Calculated properties

formula & symmetry & case & method & remark & result \\
\hline
cubic CsI$_{6}$PtRb & F$\bar{4}$3m & biaxially strained by -2.4% in the (111) plane & DFT (r2SCAN) & - & energy relative to the unstrained cell 4.344 meV/atom; mean in-plane stress, positive in tension -0.728 GPa \\
Li2O & Fm-3m & +1.2% biaxial strain in the (110) plane & HSE06+D3(BJ) & doubtful: it includes the strain energy of another functional's geometry & energy relative to the unstrained cell 7.637 meV/atom \\